Simulation summary

formula	system	method	remark	result
interstitial C at the coincidence interface of C54 TiSi2(001) with bcc Ta(110)	one solute atom every 1.18 nm², tantalum strained 1.6% and 0.2% to fit a 6:15 ratio of surface cells at 10.7° rotation, in the setting with a shortest and c longest	r2SCAN	not checked against measurements; an idealized interface, with no sites tried inside the Ta; the conductor would break within itself first	free-surface segregation energy from an interstitial site in bulk TiSi2 (negative if bound) (solute on the Ta fracture surface) -3.51 eV
interstitial N at the coincidence interface of C54 TiSi2(001) with Ru(0001)	one solute atom every 0.79 nm², ruthenium strained 2% and 1.4% to fit a 1:3 ratio of surface cells at 29.9° rotation, in the setting with a shortest and c longest	r2SCAN	not checked against measurements; an idealized interface, with no sites tried inside the Ru; the conductor would break within itself first	free-surface segregation energy from an interstitial site in bulk TiSi2 (negative if bound) (solute on the Ru fracture surface) -1.83 eV